Formula & Symmetry & Theory & Result \\
\hline
CoFeSe4 & P2/m & r²SCAN+rVV10 & states at the Fermi level 0.46 per eV per atom \\
CaCu6Al5 & Fddd & DFT (r2SCAN) & mean Bader charge (Ca) 1.34 e; mean Bader charge (Cu) -1.23 e; mean Bader charge (Al) 1.20 e \\
Nb4Ga2CN & P-3m1 & DFT (r2SCAN) & states at the Fermi level per eV per atom of its element (Nb 4d) 0.57; states at the Fermi level per eV per atom of its element (Ga 4s) 0.006; states at the Fermi level per eV per atom of its element (Ga 4p) 0.062; states at the Fermi level per eV per atom of its element (C 2p) 0.063; states at the Fermi level per eV per atom of its element (N 2p) 0.085 \\
C14H12MnN6O6 & P21/c & r²SCAN+rVV10 & formation energy -0.4 eV per atom \\
Pr2Ti2O7 & P21 & DFT (r2SCAN) & elastic constant (C11) 311 GPa; elastic constant (C12) 149 GPa; elastic constant (C13) 111 GPa; elastic constant (C22) 267 GPa; elastic constant (C23) 80.5 GPa; elastic constant (C33) 198 GPa \\
Mo2Fe & I4/mcm & DFT (r2SCAN) & states at the Fermi level per eV per atom of its element (Mo 4d) 0.98; states at the Fermi level per eV per atom of its element (Fe 3d) 0.92 \\
Rb2KInCl4 & P2/m & r²SCAN+rVV10 & mean Bader basin volume (Rb) 28.4 Å³; mean Bader basin volume (K) 21.7 Å³; mean Bader basin volume (In) 32.0 Å³; mean Bader basin volume (Cl) 38.0 Å³ \\
Sr2AuZn4Sn3 & P-4m2 & DFT (r2SCAN) & resistivity times mean free path along worst axis 52.1 ×10⁻¹⁶ Ω m² \\